{"compound": "Au2Rb2I3Cl3", "space_group": "Fmm2", "method": "DFT (PBE)", "electron band mass [m₀]": 0.19}